First-principles data

r²SCAN gives NiGaSn(111) (F-43m) (NSP calculation) a γ_surf of 0.99 J/m².

r2SCAN+rVV10 predicts that CaAg2O4(211) (I41/a) has a γ_surf of 1.37 J/m².

r2SCAN+rVV10 gives the (11-21) surface of Sc3Tc (P63/mmc) a γ_surf of 1.39 J/m².

r²SCAN gives ScHf5(21-31) (P-62m) a γ_surf of 1.98 J/m².

r²SCAN gives FePd5(010) (Cmmm) a γ_surf of 1.64 J/m².

r²SCAN predicts that CsLaZnTe3(011) (Cmcm) has a γ_surf of 0.29 J/m².

r²SCAN predicts that ordered ZnTe0.25Se0.5S0.25(11-20) (R3m) has a γ_surf of 0.31 J/m².

r²SCAN gives the (10-10) surface of IrB3 (P63/mmc) a γ_surf of 1.62 J/m².

r²SCAN gives the (103) surface of Zr2Si (I4/mcm) a γ_surf of 2.25 J/m².

r²SCAN predicts that 9R metallic lithium(10-17) has a γ_surf of 0.51 J/m².

r²SCAN gives BaAuSi(110) (P213) a γ_surf of 0.69 J/m².

r²SCAN predicts that double perovskite Ba2CaIrO6(111) has a γ_surf of 1.16 J/m².

r²SCAN gives BiSc(PO4)2(310) (I-4m2) a γ_surf of 0.65 J/m².

r2SCAN+rVV10 gives YBiTe(001) (Pnma) a γ_surf of 0.65 J/m².

r²SCAN gives the (210) surface of Y11Ag4In9 (Cmmm) a γ_surf of 1.19 J/m².

r2SCAN+rVV10 gives BiSb3Te6(10-17) (R3m) a γ_surf of 0.41 J/m².

GGA-PBEsol gives Pd3AgBi(100) (P21/m) a γ_surf of 1.12 J/m².

r²SCAN gives the (130) surface of Hf4N5 (I4/m) a γ_surf of 1.39 J/m².

r²SCAN predicts that SrAl2SiO3N2(001) (P212121) has a γ_surf of 1.49 J/m².

r²SCAN predicts that Sc3SnN2(10-12) (P63/mmc) has a γ_surf of 1.48 J/m².

r²SCAN predicts that the (230) surface of BeAl2SiN4 (Pc) (remark: may be polar) has a γ_surf of 2.34 J/m².

r²SCAN predicts that the (111) surface of NaHg7 (Fm-3m) (another cut) has a γ_surf of 0.32 J/m².

r²SCAN predicts that B20 rhenium monosilicide(210) has a γ_surf of 2.62 J/m².

r2SCAN+rVV10 predicts that AgZnInTe3(201) (C2221) has a γ_surf of 0.46 J/m².